Compound	Space group	Case	Functional	Remark	Formation enthalpy [eV per atom]
Fe3ZnN	Pm-3m	-	MACE-MPA-0 (machine-learned potential)	-	-0.15
WSSe	P-6m2	-	LDA	doubtful: it includes the strain energy of another functional's geometry	-0.80
intermetallic TiMoCo<sub>3</sub>Al<sub>3</sub>	R-3m	-	r2SCAN	-	-0.21
magnesium mercury oxide Mg<sub>5</sub>HgO<sub>6</sub>	Cmmm	-	MACE-MPA-0 (machine-learned potential)	-	-2.29
BiInO<sub>2</sub>Te	I4mm	-	PBE+D4	doubtful: it includes the strain energy of another functional's geometry	-0.98
indium gallium phosphide InGa<sub>3</sub>P<sub>4</sub>	P-4m2	-	PBEsol	-	-0.34
NaAg3Cl4	P-43m	-	PBE	-	-0.80
intermetallic LaCuAl<sub>3</sub>	I4mm	-	rev-vdW-DF2	-	-0.50
NaH6SO6F	R3	-	SevenNet-0 (machine-learned potential)	-	-1.16
MoGePt	I4mm	-	PBEsol	-	-0.13
Ba3Zn2As4	C2/m	-	PET-OMat-S (machine-learned potential)	-	-0.85
lithium tungsten oxide Li<sub>4</sub>WO<sub>4</sub>	I4/m	-	PBE	-	-1.98
intermetallic Fe<sub>2</sub>PtNi	P2/m	-	RPBE	doubtful: it includes the strain energy of another functional's geometry	-0.10
ScSbSe<sub>2</sub>Te<sub>2</sub>	P-6m2	-	PBE+D3(BJ)	-	-0.55
cadmium chloride CdCl<sub>2</sub>	-	two-dimensional crystal	PET-MAD-S 1.6 (machine-learned potential)	-	-1.37
GeNiSi	F-43m	-	PBEsol	-	-0.30
Ca2ReCrO6	Fm-3m	-	PBE+U	-	-2.60
Sn3Si4C5Ge2	Cm	-	r2SCAN	-	0.38
intermetallic Fe<sub>2</sub>Co<sub>3</sub>Pd<sub>3</sub>	Pmmm	-	MACE-MPA-0 (machine-learned potential)	-	0.00
WVMo2O8	Pmmm	-	PBE	-	-1.99
barium niobium tin oxide Ba<sub>2</sub>NbSnO<sub>6</sub>	P4/mmm	-	SevenNet-l3i5 (machine-learned potential)	-	-2.46
intermetallic ZrTa	Cmmm	-	r2SCAN	-	0.19
LaSbN<sub>2</sub>I<sub>2</sub>	Pmm2	-	PET-OMat-S (machine-learned potential)	doubtful: it includes the strain energy of another functional's geometry	-0.42
Mn4SeTe3	P-6m2	-	PBE	-	-0.22